Calculated properties

Crystal	Case	Method	Remark	Barrier for the same area of wall without the defect [eV]
Ta in place of Li at the 180° domain wall on (11-20) in R3c LiNbO3	the Y wall, charge +4, defect at (0.25, 0.25, 0.25) of the non-polar parent's rhombohedral cell, one defect per 82 Å² of wall	r2SCAN+rVV10	not checked against measurements	0.212
Y_Zr–V_O complex at the 180° (100) domain wall in orthorhombic Pca2_1 ZrO2	with the tetragonal pattern reversed and the polar layers in register, charge +1, defect at (0, 0, 0) and (0.25, -0.25, 0.25) of the non-polar parent's cell, 3-fold O site, one defect per 51 Å² of wall, wall moving with oxygen crossing the cation plane	PBEsol on r2SCAN+rVV10 geometries	not checked against measurements	0.086
Al_Zr–V_O complex at the 180° (010) domain wall in orthorhombic Pca2_1 ZrO2	with the tetragonal pattern reversed and the polar layers in register, which is locally Pbca, charge +1, defect at (0, 0, 0) and (-0.25, -0.25, 0.25) of the non-polar parent's cell, 3-fold O site, one defect per 54 Å² of wall, wall moving with oxygen crossing the cation plane	LDA on r2SCAN+rVV10 geometries	not checked against measurements	0.690
oxygen substituting for nitrogen at the 180-degree domain wall on (21-30) in wurtzite AlN	an IDB* with a kink every 2½ cells, whose step moves those kinks, at -2% biaxial strain across the polar axis, charge +1, one defect per 81 Å² of wall	LDA on r2SCAN+rVV10 geometries	not checked against measurements	1.209
Si_Hf at the 180° domain wall on (110) in polar orthorhombic Hf0.5Zr0.5O2 (space group Pca2_1)	with the tetragonal pattern reversed and the polar layers in register, cations ordered in planes that alternate along c, charge 0, defect at (0.5, 0.5, 0) of the non-polar parent's cell, one defect per 74 Å² of wall, wall moving with oxygen crossing the cation plane	LDA on r2SCAN+rVV10 geometries	not checked against measurements; depends on the cell's width	0.257
interstitial proton attached to O at the 180° domain wall lying in the (100) plane of the polar o-phase (Pca2₁) of Hf0.5Zr0.5O2	with the tetragonal pattern reversed and the polar layers in register, cations ordered in planes that alternate along c, charge +1, defect at (0.25, 0.75, 0.25) of the non-polar parent's cell, 3-fold O site, one defect per 51 Å² of wall, wall moving with oxygen crossing the cation plane	r2SCAN+rVV10	not checked against measurements	0.112
magnesium substituting for aluminum at the 180-degree domain wall on (10-10) in wurtzite AlN	the zigzag inversion boundary IDB*, at +4% biaxial strain across the polar axis, charge -1, one defect per 94 Å² of wall, wall moving held flat	r2SCAN+rVV10	not checked against measurements	2.007
La_Hf–V_O complex at the 180° (100) domain wall in orthorhombic Pca2_1 Hf0.5Zr0.5O2	with the tetragonal pattern kept and the polar layers in register, cations ordered in planes that alternate along c, charge +1, defect at (0, 0, 0) and (0.25, -0.25, -0.25) of the non-polar parent's cell, 3-fold O site, one defect per 51 Å² of wall, wall moving with oxygen staying in its cation tetrahedron	PBEsol on r2SCAN+rVV10 geometries	not checked against measurements; depends on the cell's width	0.294
F dopant on the O sublattice at the (100)-plane 180° domain wall in tetragonal PbTiO3	with a and b clamped to SrTiO3, charge +1, defect at (0.5, 0, 0.5) of the non-polar parent's cell, one defect per 65 Å² of wall, wall moving held flat	PBEsol on r2SCAN+rVV10 geometries	not checked against measurements	0.317
Sc_Al + V_N complex at the (21-30)-plane 180° domain wall in wurtzite AlN	an IDB* with a kink every 2½ cells, whose step moves those kinks, charge +1, defect at (0.333, 0.667, 0) and (0.333, 0.667, 0.5) of the non-polar parent's cell, one defect per 82 Å² of wall	LDA on r2SCAN+rVV10 geometries	not checked against measurements	0.976
Al_Hf–V_O complex at the 180° (110) domain wall in orthorhombic Pca2_1 Hf0.5Zr0.5O2	with the tetragonal pattern reversed and the polar layers in register, cations ordered in planes that alternate along c, charge +1, defect at (0, 0, 0) and (0.25, -0.25, 0.25) of the non-polar parent's cell, 3-fold O site, one defect per 74 Å² of wall, wall moving with oxygen crossing the cation plane	r2SCAN+rVV10	not checked against measurements; depends on the cell's width	0.245
Sr_Hf at the 180° domain wall on (100) in polar orthorhombic HfO2 (space group Pca2_1)	with the tetragonal pattern kept and the polar layers in register, charge -2, defect at (0, 0, 0) of the non-polar parent's cell, one defect per 51 Å² of wall, wall moving with oxygen staying in its cation tetrahedron	r2SCAN on r2SCAN+rVV10 geometries	not checked against measurements; depends on the cell's width	0.321
a vacancy of O at the 180° domain wall on (100) in tetragonal BaTiO3	with a and b clamped to SrTiO3, charge +2, defect at (0, 0.5, 0.5) of the non-polar parent's cell, one defect per 65 Å² of wall, wall moving held flat	PBEsol on r2SCAN+rVV10 geometries	not checked against measurements	0.307
Sc in place of Ti at the head-to-tail 90° domain wall on (101) in tetragonal PbTiO3	charge -1, defect at (0.5, 0.5, 0.5) of the non-polar parent's cell, one defect per 89 Å² of wall	r2SCAN+rVV10	not checked against measurements; a lower bound	0.043
a proton bound to O at the 180° domain wall on (010) in polar orthorhombic (Pca21) ZrO2	with the tetragonal pattern kept and the polar layers in register, charge +1, defect at (0.25, 0.25, 0.25) of the non-polar parent's cell, 4-fold O site, one defect per 54 Å² of wall, wall moving with oxygen staying in its cation tetrahedron	r2SCAN on r2SCAN+rVV10 geometries	not checked against measurements	0.056
hydrogen substituting for nitrogen at the 180-degree domain wall on (10-10) in wurtzite AlN	the zigzag inversion boundary IDB*, charge +2, one defect per 93 Å² of wall, wall moving held flat	r2SCAN on r2SCAN+rVV10 geometries	not checked against measurements	3.110
vacancy of O at the head-to-tail 90° domain wall on (101) in tetragonal PbTiO3	charge +2, defect at (0.5, 0.5, 0) of the non-polar parent's cell, one defect per 89 Å² of wall	r2SCAN on r2SCAN+rVV10 geometries	not checked against measurements; a lower bound	0.047
beryllium substituting for aluminum at the 180-degree domain wall on (11-20) in wurtzite AlN	the armchair inversion boundary, charge -1, one defect per 107 Å² of wall, wall moving held flat	r2SCAN+rVV10	not checked against measurements	2.042
Y in place of Hf paired with a vacancy of O at the 180° domain wall on (010) in polar orthorhombic (Pca21) Hf0.5Zr0.5O2	with the tetragonal pattern kept and the polar layers in register, cations ordered in planes that alternate along c, charge +1, defect at (0, 0, 0) and (-0.25, -0.25, -0.25) of the non-polar parent's cell, 3-fold O site, one defect per 53 Å² of wall, wall moving with oxygen staying in its cation tetrahedron	HSE06 on r2SCAN+rVV10 geometries	not checked against measurements	0.145
Ta dopant on the Ti sublattice at the (100)-plane 180° domain wall in tetragonal BaTiO3	with a and b clamped to SrTiO3, charge +1, defect at (0.5, 0.5, 0.5) of the non-polar parent's cell, one defect per 65 Å² of wall, wall moving held flat	PBEsol on r2SCAN+rVV10 geometries	not checked against measurements	0.307
Yb_Hf at the 180° domain wall on (010) in polar orthorhombic Hf0.5Zr0.5O2 (space group Pca2_1)	with the tetragonal pattern reversed and the polar layers in register, which is locally Pbca, cations ordered in planes that alternate along c, charge -1, defect at (0, 0, 0) of the non-polar parent's cell, one defect per 53 Å² of wall, wall moving with oxygen crossing the cation plane	LDA on r2SCAN+rVV10 geometries	not checked against measurements	0.766
Na dopant on the Ba sublattice at the (100)-plane 180° domain wall in tetragonal BaTiO3	with a and b clamped to SrTiO3, charge -1, defect at (0, 0, 0) of the non-polar parent's cell, one defect per 65 Å² of wall, wall moving held flat	PBEsol on r2SCAN+rVV10 geometries	not checked against measurements	0.307
Mg_Hf at the 180° domain wall on (010) in polar orthorhombic HfO2 (space group Pca2_1)	with the tetragonal pattern reversed and the polar layers in register, which is locally Pbca, charge -2, defect at (0, 0, 0) of the non-polar parent's cell, one defect per 53 Å² of wall, wall moving with oxygen crossing the cation plane	HSE06 on r2SCAN+rVV10 geometries	not checked against measurements	0.930
C in place of N at the 180° domain wall on (10-10) in wurtzite AlN	the zigzag inversion boundary IDB*, at -2% biaxial strain across the polar axis, charge -1, one defect per 92 Å² of wall, wall moving held flat	LDA on r2SCAN+rVV10 geometries	not checked against measurements	3.702
boron substituting for aluminum at the 180-degree domain wall on (10-10) in wurtzite AlN	the zigzag inversion boundary IDB*, at +4% biaxial strain across the polar axis, charge 0, one defect per 94 Å² of wall, wall moving held flat	PBEsol on r2SCAN+rVV10 geometries	not checked against measurements	1.765
a vacancy of O at the 180° domain wall on (010) in polar orthorhombic (Pca21) HfO2	with the tetragonal pattern kept and the polar layers in register, at -1% biaxial strain across the polar axis, charge +2, defect at (0.25, 0.25, 0.25) of the non-polar parent's cell, 4-fold O site, one defect per 53 Å² of wall, wall moving with oxygen staying in its cation tetrahedron	PBEsol on r2SCAN+rVV10 geometries	not checked against measurements	0.182
V_O point defect at the 180° DW on (010) in o-Hf0.5Zr0.5O2 (Pca2_1)	with the tetragonal pattern reversed and the polar layers in register, which is locally Pbca, cations ordered in planes that alternate along c, charge +1, defect at (0.25, 0.75, 0.25) of the non-polar parent's cell, 3-fold O site, one defect per 53 Å² of wall, wall moving with oxygen crossing the cation plane	r2SCAN on r2SCAN+rVV10 geometries	not checked against measurements	0.774
zinc substituting for aluminum at the 180-degree domain wall on (10-10) in wurtzite AlN	the zigzag inversion boundary IDB*, charge -1, one defect per 93 Å² of wall, wall moving held flat	r2SCAN on r2SCAN+rVV10 geometries	not checked against measurements	3.110
Gd_Hf at the 180° domain wall on (010) in polar orthorhombic Hf0.5Zr0.5O2 (space group Pca2_1)	with the tetragonal pattern reversed and the polar layers in register, which is locally Pbca, cations ordered in planes that alternate along c, charge -1, defect at (0, 0, 0) of the non-polar parent's cell, one defect per 53 Å² of wall, wall moving with oxygen crossing the cation plane	PBEsol on r2SCAN+rVV10 geometries	not checked against measurements	0.729
Sc in place of Al paired with O in place of N at the 180° domain wall on (21-30) in wurtzite AlN	an IDB* with a kink every 2½ cells, whose step moves those kinks, charge +1, defect at (0.333, 0.667, 0) and (-0.333, 0.333, 0) of the non-polar parent's cell, one defect per 82 Å² of wall	HSE06 on r2SCAN+rVV10 geometries	not checked against measurements	1.011
substitutional Nb atom occupying the Li site at the (11-20) wall between 180° domains in R3c LiNbO3	the Y wall, charge +4, defect at (0.25, 0.25, 0.25) of the non-polar parent's rhombohedral cell, one defect per 82 Å² of wall	r2SCAN+rVV10	not checked against measurements	0.212
Si substituting for Hf at a (011)-oriented head-to-tail 90° domain wall in ferroelectric orthorhombic HfO2 (Pca21)	a twin that exchanges b and c, by the operation (a,c,b), charge 0, defect at (0, 0, 0) of the non-polar parent's cell, one defect per 74 Å² of wall, wall moving with oxygen staying in its cation tetrahedron	HSE06 on r2SCAN+rVV10 geometries	not checked against measurements	0.060